Calculated properties

Crystal  System  Theory  Magnetic moment within the SiCl's atomic spheres (at 128.96 fs) [μB]  Magnetic moment within the SiCl's atomic spheres (at 164.16 fs) [μB]
Si0.5Ge0.5(100)-(2 × 1) with singly H-capped dimer atoms and 0.8 × 10¹⁴ cm⁻² of H replaced by Cl  recoil ejection of SiCl from the surface, one run with SiCl recoiling as a unit at an initial 8.045 eV along the outward normal, bound to the surface by 3 Si–Ge bonds, its Si starting 1.94 Å below the uppermost atom, 1.22 nm² supercell at 0 K  r2SCAN molecular dynamics  0.21  0.23